## Ho2Ni2In intermetallic (Cmmm)
r²SCAN results
Im ε_inter at ħω = 3 eV: 11
Im ε_inter at ħω = 5 eV: 7.0

## BiGeTe3 (P21/m)
r2SCAN+rVV10 results
Im ε_inter at ħω = 3 eV: 27
Im ε_inter at ħω = 5 eV: 3.8

## lutetium nickel oxide (LuNi7O12) (Im-3)
r2SCAN+U results
Im ε_inter at ħω = 0.5 eV: 24
Im ε_inter at ħω = 0.75 eV: 15
Im ε_inter at ħω = 1 eV: 9.0
Im ε_inter at ħω = 1.25 eV: 10
Im ε_inter at ħω = 1.5 eV: 8.4
Im ε_inter at ħω = 2 eV: 5.9

## BaMg3Zn intermetallic (P2_1/m)
r²SCAN results
Im ε_inter at ħω = 0.5 eV: 73
Im ε_inter at ħω = 0.75 eV: 51
Im ε_inter at ħω = 1 eV: 39
Im ε_inter at ħω = 1.25 eV: 33
Im ε_inter at ħω = 1.5 eV: 26
Im ε_inter at ħω = 2 eV: 16